First-principles data

## N2H4 adsorbed on fluorinated bixbyite Y2O3(111), with 3.1 bridging F per nm², coverage 0.52 per nm², intact
r2SCAN+rVV10 results
Bader charge on the adsorbate (net, positive for electron loss): 0.04 e
E_vac(after adsorption) − E_vac(before adsorption): -0.44 eV

## dissociation of aqueous [Cr(C2H5O7P2)(H2O)4] into H⁺ and [Cr(C2H4O7P2)(H2O)4]⁻, ligand, in any protonation state: 1-hydroxyethane-1,1-diphosphonate
ωB97M-V/SMD//B3LYP-D4 with 12 explicit outer waters results
remark: this method missed its lab check; the method's mean absolute error on like measurements is 1.6 log units
pK_a at 25 °C: 1.6
ΔG° of reaction at 25 °C: 9.2 kJ/mol

## α-AlF3(01-12) at the pentacoordinated surface site, ligand transfer F* + HI → I* + HF, which hands I to a top Al atom (originally bonded to 5 F), surface unit cell of 1.92 nm²
RPBE//r2SCAN+rVV10 results
remark: not checked against measurements
adsorption energy before reaction (negative if bound): -0.12 eV
ΔE_rxn (separated reactants → separated products): 0.76 eV

## a-InGaZnO (In:Ga:Zn = 5:1:6), O atom (bonded to 2 In and 2 Zn; 2.86 Å from the defect) at an O vacancy with one H 3.2 Å away (charge -1; as H on metal; the missing O was bonded to 1 In, 1 Ga and 1 Zn; the metals nearest to the vacant site are In at 1.7 Å, In at 2.0 Å, In at 2.3 Å, Zn at 2.3 Å and Zn at 3.7 Å)
r2SCAN results
remark: not checked against measurements; a learned potential made the glass; the structure isn't a minimum in HSE06; metals trap two of the electrons, and in HSE06 such forms are almost never as stable as charge +1; without the cell's charged background, about 0.2 eV higher per unit of positive charge; with the core hole its sign may differ
O 1s binding energy shift in the initial-state approximation, relative to the O mean in the pristine film: -0.36 eV
initial-state O 1s core-level shift (CLS) from the same atom's binding energy in the pristine structure: 0.13 eV